Computed values

rev-vdW-DF2 predicts that the band of the torsion of OH bonded to Hf (one mode per cell) at the reacting site before the step O-H* + HfCl4 → O-HfCl3* + HCl on amorphous HfO2 with 6.7 OH per nm² (1.2 nm² cell) (remark: such values missed their lab check in r2SCAN+rVV10; one small patch, and a learned potential made the glass) has a harmonic frequency of 670 1/cm. DFT-PBEsol gives the band of the O-H stretch of hydrogen-bonded OH bonded to Si (one mode per cell) at the reacting site before the step O-HfCl2(OH)* + H2O → O-HfCl(OH)2* + HCl (earlier: HfCl4 binds at O-H and loses Cl as HCl, then H2O replaces the grafted group's Cl with OH, releasing HCl) on α-cristobalite SiO2(101) slab bearing 4.9 single silanols (≡Si-OH) per square nanometer of surface (1.6 nm² per periodic cell) (remark: such values missed their lab check in r2SCAN+rVV10) a harmonic frequency of 3144 1/cm. rev-vdW-DF2 gives the band of the skeletal bend at Si bonded to three C and three Ru (mixed with the symmetric Ru-Si stretch of Si bonded to three C and three Ru; Ru-C stretch of CH3 bonded to Ru and Si; one mode per cell) at the reacting site after the step SiHMe3 → SiMe3* + H* on Ru(0001) (clean) (1.0 nm² per periodic cell) (remark: such values missed their lab check in r2SCAN+rVV10; the product may have lower forms) a harmonic frequency of 326 1/cm. rev-vdW-DF2 predicts that the band of the O-H stretch of weakly hydrogen-bonded OH bonded to Ga and In (one mode per cell) at the reacting site after the step O-H* + O-SiMe2(NMe2)* → (O)2SiMe2* + HNMe2 (earlier: SiMe2(NMe2)2 binds at O-H and loses NMe2 as HNMe2) on amorphous InGaZnO4 with a surface OH density of 6.9 nm⁻² (1.2 nm² per periodic cell) (remark: such values missed their lab check in r2SCAN+rVV10; one small patch, and a learned potential made the glass; the product may have lower forms) has a harmonic frequency of 3560 1/cm. rev-vdW-DF2 predicts that the band of the symmetric stretch of H bonded to Mo and Si (mixed with the antisymmetric stretch of H bonded to Mo and Si; one mode per cell) at the reacting site before the step SiH2* → SiH* + H* (earlier: SiH4 dissociates at its bond to H, then the fragment gives H to the face) on bare Mo(110) (1.1 nm² cell) (remark: such values missed their lab check in r2SCAN+rVV10) has a harmonic frequency of 1518 1/cm. DFT-PBEsol predicts that the band of the rock of CH2 bonded to C and N (mixed with the rock of CH3 bonded to C; one mode per cell) at the reacting site after the step Ge-H* + Hf(NEtMe)4 → Ge-NEtMe* + HfH(NEtMe)3 on Ge(100)-(2×1), with one H on each dimer atom (1.3 nm² cell) (remark: the product may have lower forms) has a harmonic frequency of 766 1/cm. HSE06 at r2SCAN's lattice gives Al incorporated on the Ga sublattice paired with a Ga monovacancy in hexagonal gallium nitride (charge -1, C1 symmetry, local vibrational mode: the 2nd highest of 5, in a phonon gap) (remark: its lab check passed, but had no case like this) a harmonic vibrational frequency of 458 1/cm. r2SCAN+rVV10 gives the band of the rock of CH3 bonded to Al (the lower in wavenumber of 2 such; 2 modes per cell) at the reacting site after the step Si-H* + AlMe3 → Si-AlMe2* + CH4 on Si(100)-(2×1), with one H on each dimer atom (1.2 nm² cell) (remark: the product may have lower forms) a harmonic band position averaged over modes with intensities as weights of 639 1/cm and a harmonic wavenumber ν̃ of the deuterated analogue (D instead of H) of 503 1/cm.